First-principles data

orthorhombic SmS2 (samarium disulfide) (Immm, orthorhombic)
functional: r2SCAN
mean atomic volume: 24.1 Å³/atom

trigonal Ag4NiCo2MnO8 (P312, trigonal)
functional: r²SCAN+U
mean atomic volume: 11.3 Å³/atom

hexagonal Ir2InSb(11-20) slab (P-6m2, hexagonal)
functional: r2SCAN
surface formation energy: 1.44 J/m²

triclinic ordered CuBTe0.25Se1.75 (P1, triclinic)
functional: HSE06
formation energy: -0.19 eV/atom